DFT results

crystal & symmetry & case & theory & strain energy [meV per atom] & direction-averaged in-plane stress σ_ip (positive for tension) [GPa] \\
\hline
monoclinic NbTi₅N₆ & C2/m, #12 & (001) in-plane biaxial strain of -3% & CHGNet 0.3.0 (machine-learned potential) & 16.95 & -9.617 \\